## orthorhombic VO3H2 (Amm2)
r2SCAN+rVV10 results
maximum on-site magnetic moment: 0.69 μB
μ_0M_s: 0.00 T
ferromagnetic stabilization energy relative to the lowest competing magnetic order: -9 meV per magnetic atom

## tetragonal Hg2GeSe4 (I-4)
r²SCAN results
crystal density: 6.89 g/cm³
energy relative to competing phases: -9 meV per atom
cohesive energy: 2.43 eV atom⁻¹
observed: density = 7.223 g/cm³ (low-temperature tetragonal, 298 K, calculated from lattice parameters, X-ray)

## RbOH (Cmc21)
r2SCAN, static, by perturbation theory results
static SHG coefficient d for parallel polarizations in the optimal direction: 1.07 pm/V
d_powder(ω = 0): 0.68 pm/V

## orthorhombic NiSrO2 (Cmcm)
r2SCAN+U+rVV10 results
enthalpy of formation: -2.0 eV atom⁻¹

## monoclinic Si3O4NF (Cm)
PBEsol, harmonic results
softest optical mode frequency at q = 0 in GGA-PBEsol (negative if unstable): 98 1/cm
PBEsol wavenumber of the highest mode at q = 0 with no LO-TO correction: 1106 1/cm
lowest cell-doubling zone-boundary phonon frequency from PBEsol (imaginary frequencies given as negative): 48 1/cm
GGA-PBEsol frequency of the leading phonon instability (negative, 0 if absent): 0 1/cm
ω_max (PBEsol phonons): 1178 1/cm
average phonon wavenumber in GGA-PBEsol: 537 1/cm

## GaF3 (R-3c)
r²SCAN results
anisotropy factor κ_lat(max)/κ_lat(min) at T = 300 K from the BTE with the r2SCAN meta-GGA: 1.53
minimum principal component of κph(300 K) from the BTE at the r²SCAN level: 9.95 W/(m·K)
r2SCAN average phonon linewidth-to-frequency ratio at 300 K: 1.9 %
lattice thermal conductivity along the most conductive direction at 300 K (BTE, r2SCAN): 15.22 W/(m·K)
phonon mean-free-path at a normalised accumulated thermal conductivity of 0.5 at 300 K (Peierls–Boltzmann equation, r²SCAN): 25.1 nm
average lattice thermal conductivity κL at 300 K without isotope scattering (Boltzmann transport equation, r2SCAN): 11.74 W/(m·K)

## Er3NiSi3 (C2/m)
r2SCAN, Reuss's bound at 300 K results
r2SCAN Reuss-averaged bulk modulus at 300 K: 102.4 GPa

## tetragonal Hf2CrMgN4 (I-4m2)
r²SCAN results
K0: 222 GPa